DFT results

Ti2PSb in P6_3/mmc, +2% uniaxial deformation along [11-20], cell otherwise fixed by PBEsol => reflectivity R(λ = 589 nm) 41.25 %, refractive index at 589 nm 3.247, imaginary refractive index (589 nm) 2.018, refractive index at 193 nm 1.482, imaginary refractive index (193 nm) 2.477
Hg2GeTe4 in I-4 by r2SCAN => formation energy per atom -0.14 eV per atom
Y2Ru2O7 (yttrium ruthenate) in Fd-3m, biaxial ε_∥ = -1%, (001) plane by HSE06 (remark: doubtful: the run may have ended in a false, metastable or unconverged electronic or spin state) => net magnetization 0.00 μB/atom
C4H9PO4Se in Pc by r2SCAN+D3(BJ) (remark: doubtful) => CBM effective mass 3.04 mₑ
Ni3CoGe2 in P4mm by PET-OMat-S (machine-learned potential) => min. optical phonon freq. at Γ (imag. as negative) 95.70 cm⁻¹
Mg2In2S3Te2 in P-3m1 by LDA => hole effective mass (harmonic mean over directions) 0.241 mₑ
Co2Pt3Mo3 in Pmm2, in the unit cell of Mo3Ru3Co2 by PBEsol => net magnetization 0.31 μB/atom
TiTa3C4 in Pm-3m by RPA@r2SCAN => formation energy per atom -0.81 eV per atom